Cs2LiAlAs2 [Ibam]
functional: diffusion Monte Carlo on cohesion (with LDA's fixed nodes)
E$_{coh}$ (DMC): 2.85 eV atom⁻¹

Rb4AsBr3 [P2_1]
functional: diffusion Monte Carlo on cohesion (with LDA's fixed nodes)
E$_{coh}$ (DMC): 2.92 eV atom⁻¹